First-principles data

Compound  Space group  System  Theory  Remark  γ$_{surf}$ [J m⁻²]  experimental value
B1 YSb  -  (110) facet, 6.5 Å film  r2SCAN  doubtful: it includes the strain energy of another functional's geometry  1.2  -
wurtzite AlN  -  (10$\bar{1}$0) facet, 8.1 Å film  rSCAN  doubtful: it includes the strain energy of another functional's geometry  2.4  -
orthorhombic BaI$_{2}$  -  (010) facet, 10.9 Å film  r2SCAN  doubtful: it includes the strain energy of another functional's geometry  0.2  -
PtSb2  P-3m1  (10-10) surface, 13.8 Å film  PBE+D3(BJ)-ATM+SOC  doubtful: it includes the strain energy of another functional's geometry  1.0  -
Ta$_{2}$NbC$_{2}$Si  I4mm, no. 107  (110) facet, 4.4 Å film  r2SCAN+rVV10  doubtful: it includes the strain energy of another functional's geometry  2.1  -
WMo3  P4/mmm  (110) surface, 9.0 Å film  EAM (force field)  -  2.3  -
ordered ZnSe$_{0.5}$Te$_{0.5}$  P3m1, no. 156  (11$\bar{2}$0) facet, 8.2 Å film  LDA  -  0.4  -
Heusler ZrCu2Al  Fm-3m  (110) surface, 4.4 Å film  PBEsol  -  1.9  -
SrZn2AsSb  P3m1  (11-20) surface, 8.7 Å film  PBE  doubtful: it includes the strain energy of another functional's geometry  0.5  -
IrRhNiAl3  P4mm  (110) surface, 8.4 Å film  PBE  -  1.7  -
ordered Sn$_{0.5}$Ge$_{0.5}$  P6$_{3}$/mmc, no. 194  (10$\bar{1}$0) facet, 10.7 Å film  PET-OMat-S (machine-learned potential)  -  0.4  -
rutile TiO$_{2}$  -  (110) facet, 9.6 Å film  PBEsol  doubtful: it includes the strain energy of another functional's geometry  0.9  TiO2 (rutile, P42/mnm): mean surface energy 2.2 J/m² (surface enthalpy)
Cd2PI  P3m1  (11-20) surface, 4.3 Å film  r2SCAN  -  0.2  -
orthorhombic SrHfO$_{3}$  Pnma, no. 62  (100) facet, 5.8 Å film  r2SCAN+D3(BJ)-ATM  -  1.4  -
LiFeP  P4/nmm  (100) surface, 5.5 Å film  PET-OMat-S (machine-learned potential)  -  1.5  -
rock-salt BaSe  -  (110) facet, 6.9 Å film  SCAN  doubtful: it includes the strain energy of another functional's geometry  0.7  -
Ga2AlAs3  Imm2  (100) surface, 6.0 Å film  PET-OMAD-S (machine-learned potential)  -  0.7  -
Mg3P2  P-3m1  (0001) surface, 13.0 Å film  PBE  doubtful: it includes the strain energy of another functional's geometry  0.7  -
W$_{2}$Ta  P$\bar{3}$m1, no. 164  (10$\bar{1}$0) facet, 7.9 Å film  EAM (force field)  -  2.8  -
PdNiSi$_{4}$  R$\bar{3}$m, no. 166  (11$\bar{2}$0) facet, 7.9 Å film  SevenNet-0 (machine-learned potential)  -  0.7  -
Ag$_{3}$PS$_{4}$  Pmn2$_{1}$, no. 31  (100) facet, 15.1 Å film  PBE+D3(BJ)  doubtful: it includes the strain energy of another functional's geometry  0.5  -
ordered W$_{0.5}$Mo$_{0.5}$  Imma, no. 74  (010) facet, 4.4 Å film  CHGNet 0.3.0 (machine-learned potential)  -  2.0  -
Pd$_{2}$Si  P$\bar{6}$2m, no. 189  (10$\bar{1}$0) facet, 22.2 Å film  LDA  -  1.9  -
BiPd  P6$_{3}$/mmc, no. 194  (11$\bar{2}$0) facet, 8.5 Å film  PBEsol  -  0.8  -